Computed values

1. a Si dangling bond (backed by three C) near the interface of SiO2 on the polar faces of 4H-SiC, 0.8 Å into the 4H-SiC from interface 1, the Si face, (0001), of 4H-SiC against SiO2, total charge 0, reaction: Si• + H2S → Si-SH + H: HISS (remark: one path at one site in one model; not checked against measurements) energy of the initial state relative to the neutral dangling bond alone and H2S in the gas 0.77 eV, energy of the final state relative to the neutral dangling bond alone and H2S in the gas 2.37 eV
2. Ge•(Si₂Ge) dangling bond near the relaxed Si0.5Ge0.5(001)/SiO2 boundary, 0.9 Å into the Si0.5Ge0.5 from interface 1, total charge 0, reaction: Ge• + H2S → Ge-SH + H: LC-ωPBE (remark: one path at one site in one model; the released atom ends up bonded, not free; not checked against measurements) energy of the initial state relative to the neutral dangling bond alone and H2S in the gas 0.48 eV, energy of the final state relative to the neutral dangling bond alone and H2S in the gas 0.96 eV